First-principles data

Compound; Space group; Method; Energy of formation [eV/atom]
BeCd3Te4; Amm2, No. 38; DFT-LDA; -0.31